Computed values

Q: What does r2SCAN meta-GGA give for PtIn6Ge2O9 [No. 225]?
A: The electronic permittivity is 6.35, the ionic permittivity is 12.0, the refractive index is 2.52, the birefringence is 0.000, the reflectance below the gap is 0.186 and the electronic polarisability is 39.4 Å³ per formula unit.

Task: estimate the r2SCAN meta-GGA result for CaMgSc4S8 [No. 160].
Answer: electronic permittivity 5.51, ionic permittivity 7.78, refractive index 2.35, birefringence 0.115, reflectance below the gap 0.162 and electronic polarisability 46.0 Å³ per formula unit

Q: What does HSE06 hybrid DFT give for Ba(NO3)Cl [Pnma]?
A: The electronic permittivity is 2.86, the refractive index is 1.69, the birefringence is 0.141, the reflectance below the gap is 0.066 and the electronic polarisability is 9.05 Å³ per formula unit.

Task: estimate the HSE06 hybrid DFT result for AgRhF5 [No. 15].
Answer: electronic permittivity 8.96, refractive index 2.99, birefringence 2.570, reflectance below the gap 0.249 and electronic polarisability 16.9 Å³ per formula unit

Task: estimate the r2SCAN meta-GGA result for cubic double perovskite strontium zinc tungstate (remark: has imaginary modes).
Answer: electronic permittivity 4.37, refractive index 2.09, birefringence 0.000, reflectance below the gap 0.124, electronic polarisability 15.8 Å³ per formula unit and highest polar longitudinal frequency 774 cm-1

Task: estimate the r2SCAN meta-GGA result for Mg2SbO2(AsO4) [No. 63].
Answer: electronic permittivity 3.31, ionic permittivity 10.4, refractive index 1.82, birefringence 0.128, reflectance below the gap 0.085 and electronic polarisability 13.5 Å³ per formula unit

Experimentally, CuInTe2 (I-42d) has a refractive index of 3.05 (300 K, long-wavelength limit). Experimentally, CuInTe2 (chalcopyrite, I-42d) has an electronic permittivity of 9.2.
Task: estimate the HSE06 hybrid DFT result for CuAu-ordered CuInTe2 [P-4m2].
Answer: electronic permittivity 9.60, refractive index 3.10, birefringence 0.078, reflectance below the gap 0.262 and electronic polarisability 21.1 Å³ per formula unit

Q: What does r²SCAN and r²SCAN+rVV10 give for CaBi2O4 [No. 12]?
A: The electronic permittivity is 4.68, the ionic permittivity is 21.5, the refractive index is 2.16, the birefringence is 0.337, the reflectance below the gap is 0.135 and the electronic polarisability is 15.6 Å³ per formula unit.

Q: What does r2SCAN meta-GGA give for Ba3CrO6 [Cmc21]?
A: The electronic permittivity is 3.99, the ionic permittivity is 7.24, the refractive index is 2.00, the birefringence is 0.233, the reflectance below the gap is 0.111 and the electronic polarisability is 24.1 Å³ per formula unit.

In the lab, YOF (P4/nmm) shows a refractive index of 1.682 (tetragonal, at 589 nm, least principal value).
Q: What does r2SCAN meta-GGA give for tetragonal yttrium oxyfluoride [No. 129] (remark: has imaginary modes)?
A: The electronic permittivity is 3.18, the refractive index is 1.78, the birefringence is 0.094, the reflectance below the gap is 0.079, the electronic polarisability is 4.13 Å³ per formula unit and the highest polar longitudinal frequency is 626 cm-1.

Task: estimate the r2SCAN meta-GGA result for Sr2ZrSnO6 [No. 14].
Answer: electronic permittivity 4.01, ionic permittivity 17.2, refractive index 2.00, birefringence 0.010, reflectance below the gap 0.112 and electronic polarisability 16.2 Å³ per formula unit

Task: estimate the r2SCAN meta-GGA result for layered perovskite La2Ag2Ti3O10.
Answer: electronic permittivity 5.57, refractive index 2.36, birefringence 0.009, reflectance below the gap 0.164, electronic polarisability 30.6 Å³ per formula unit and highest polar longitudinal frequency 863 cm-1

Task: estimate the HSE06 hybrid DFT result for Ba2LaSbO6 [R-3].
Answer: electronic permittivity 3.84, refractive index 1.96, birefringence 0.018, reflectance below the gap 0.105 and electronic polarisability 18.7 Å³ per formula unit

Experimentally, Cs2PtCl6 (Fm-3m) has a refractive index of 1.757 (cubic I1_1, at 589 nm).
Q: What does r²SCAN and r²SCAN+rVV10 give for vacancy-ordered double perovskite caesium hexachloroplatinate?
A: The electronic permittivity is 3.17, the ionic permittivity is 1.66, the refractive index is 1.78, the birefringence is 0.000, the reflectance below the gap is 0.079 and the electronic polarisability is 26.1 Å³ per formula unit.

Task: estimate the HSE06 hybrid DFT result for CdPt3O6 [Cmmm].
Answer: electronic permittivity 8.06, refractive index 2.84, birefringence 0.387, reflectance below the gap 0.229 and electronic polarisability 19.7 Å³ per formula unit

Q: What does r2SCAN meta-GGA give for LaNb3O9 [No. 5]?
A: The electronic permittivity is 5.26, the ionic permittivity is 165, the refractive index is 2.29, the birefringence is 0.057, the reflectance below the gap is 0.154 and the electronic polarisability is 25.9 Å³ per formula unit.

Task: estimate the r2SCAN meta-GGA result for InGaF4 [No. 63].
Answer: electronic permittivity 3.03, refractive index 1.74, birefringence 0.164, reflectance below the gap 0.073, electronic polarisability 9.13 Å³ per formula unit and highest polar longitudinal frequency 597 cm-1

Q: What does HSE06 hybrid DFT give for K2Li3FeO4 [P21/c]?
A: The electronic permittivity is 2.97, the refractive index is 1.72, the birefringence is 0.014, the reflectance below the gap is 0.071 and the electronic polarisability is 11.7 Å³ per formula unit.

Task: estimate the HSE06 hybrid DFT result for Sr2ScAlSe5 [Cmc21].
Answer: electronic permittivity 5.73, refractive index 2.39, birefringence 0.078, reflectance below the gap 0.169 and electronic polarisability 33.6 Å³ per formula unit

Q: What does r²SCAN+U and HSE06 give for TlCrMo2O8 [No. 62]?
A: The electronic permittivity is 3.87, the ionic permittivity is 6.45, the refractive index is 1.97, the birefringence is 0.064, the reflectance below the gap is 0.106 and the electronic polarisability is 21.8 Å³ per formula unit.

Task: estimate the r2SCAN meta-GGA result for Sr3(BO3)As [No. 194].
Answer: electronic permittivity 4.55, ionic permittivity 6.95, refractive index 2.13, birefringence 0.088, reflectance below the gap 0.131 and electronic polarisability 20.3 Å³ per formula unit

Q: What does r2SCAN meta-GGA give for CTGS (catangasite)?
A: The electronic permittivity is 3.27, the ionic permittivity is 20.4, the refractive index is 1.81, the birefringence is 0.068, the reflectance below the gap is 0.083 and the electronic polarisability is 29.2 Å³ per formula unit.

Task: estimate the HSE06 hybrid DFT result for Ba2EuSbO6 [Fm-3m].
Answer: electronic permittivity 3.88, refractive index 1.97, birefringence 0.000, reflectance below the gap 0.107 and electronic polarisability 18.0 Å³ per formula unit

Q: What does r²SCAN and r²SCAN+rVV10 give for BaLaAuSeS2 [No. 63]?
A: The electronic permittivity is 6.47, the ionic permittivity is 10.0, the refractive index is 2.54, the birefringence is 0.213, the reflectance below the gap is 0.190 and the electronic polarisability is 24.9 Å³ per formula unit.